First-principles data

Rb$_2$PtI$_6$ in Fm$\bar{3}$m / DFT (LDA) / formation energy -1.14 eV per atom